* amine-functionalized monoclinic HfO2(001) bearing 3.8 bridging NH2 and 3.8 bridging OH groups per square nanometer, reaction Ru(EtCp)2 → Ru(EtCp)* + EtCp* (Ru(EtCp)2 = bis(ethylcyclopentadienyl)ruthenium), 1.06 nm² cell: rev-vdW-DF2//r2SCAN+rVV10 (remark: r2SCAN+rVV10 missed its lab check on barriers; a lower path may exist; crowded by its periodic images; the slab has a lower form) reaction barrier from the adsorbed state 3.26 eV, transition-state level, with the zero of energy at the separated reactants 2.44 eV
* clean TiN(100), reaction [CHO2]* + Mo(CO)6 → [CHO2]Mo(CO)5* + CO at a full inhibitor layer of HCOOH (bound by HCOOH → CHO2* + ½ H2; 5.6 per nm²), less one molecule per cell,, 1.78 nm² cell: r2SCAN+rVV10 (remark: not checked against measurements; from a constrained structure, not a true saddle; its electronic state is in doubt) reaction barrier from the adsorbed state 1.60 eV